Computed values

Q: What does r2SCAN+D3(BJ)-ATM give for RhClBr2 in C2/m?
A: The enthalpy of formation is -0.8 eV atom⁻¹.